First-principles data

tetragonal LiMg2AlTe4 (No. 82)
functional: r2SCAN
volume: 31.8 Å3/atom